Calculated properties

Al1 As2 Ga2 Sb1 (Pm) by DFT-PBE => elastic Debye temperature θD 305.2 K
Cd1 Te2 Zn1 (I4̄2d) by PET-MAD-S 1.6 (machine-learned potential) => elastic Debye temperature θD 186.1 K
YAlInN3 (P3m1) by r²SCAN+rVV10 => elastic Debye temperature θD 571.5 K
Ge7 Si5 (Cm) by PET-OMat-S (machine-learned potential) => elastic Debye temperature θD 415.5 K
Al4 As5 Ga1 (Cm) by PET-MAD-S 1.6+D3(BJ) (machine-learned potential) => elastic Debye temperature θD 367.7 K
Al4NPAs2 (Cm) by GFN1-xTB (tight binding) => elastic Debye temperature θD 364.1 K
Ge1 Si3 Sn3 (Cm) by PET-OMAD-S (machine-learned potential) => elastic Debye temperature θD 268.1 K
Ag1 S1 Tl1 (Pnma) by DFT-PBEsol => elastic Debye temperature θD 146.3 K